{"compound": "HfZrO4", "space_group": "P21", "system": "Bi on Zr's site, an ordered alloy, with the pure elements as reservoirs", "method": "rev-vdW-DF2 with HSE06 band edges", "remark": "not checked against measurements", "defect formation energy at mid-gap [eV]": 7.39, "thermodynamically stable charge state at EF = E_VBM + Eg/2 [e]": -1}
{"compound": "h-BN", "space_group": "P63/mmc", "system": "Al on B's site, with the pure elements as reservoirs", "method": "rev-vdW-DF2 with HSE06 band edges", "remark": "not converged with the cell's size; not checked against measurements", "defect formation energy at mid-gap [eV]": 2.53, "thermodynamically stable charge state at EF = E_VBM + Eg/2 [e]": 0.00}
{"compound": "polar orthorhombic ZrO2", "system": "H interstitial defect, atoms exchanged with reservoirs of the pure elements", "method": "rev-vdW-DF2 with HSE06 band edges", "remark": "a lower state may be missing; not checked against measurements", "defect formation energy at mid-gap [eV]": 0.23, "thermodynamically stable charge state at EF = E_VBM + Eg/2 [e]": 1}
{"compound": "zinc-blende GeSi", "space_group": "F-43m", "system": "B on Ge's site, with the pure elements as reservoirs", "method": "r2SCAN with HSE06 band edges", "remark": "not checked against measurements", "defect formation energy at mid-gap [eV]": 0.46, "thermodynamically stable charge state at EF = E_VBM + Eg/2 [e]": -1}
{"compound": "rhombohedral BaTiO3", "space_group": "R3m", "system": "interstitial Cr, with the pure elements as reservoirs", "method": "r2SCAN with HSE06 band edges", "remark": "a lower state may be missing; not checked against measurements", "defect formation energy at mid-gap [eV]": 1.10, "thermodynamically stable charge state at EF = E_VBM + Eg/2 [e]": 2}